Crystal  Symmetry  System  Theory  Remark  ²⁷Al isotropic hyperfine coupling constant [MHz]  ²⁷Al anisotropic hyperfine constant b (A∥ = a + 2b) [MHz]
wurtzite AlN  P6_3mc  complex formed by a titanium-for-aluminum substitution and a scandium-for-aluminum substitution (Ti_Al–Sc_Al), charge -1, spin 1, about Cs symmetry, nucleus: Al with 4 N at 1.84 to 1.90 Å, 3.16 Å from the atom with the most spin, mean of 2 alike  DD-PBE0 on HSE06 geometries  the isotropic part lacks core polarization  5.02  0.57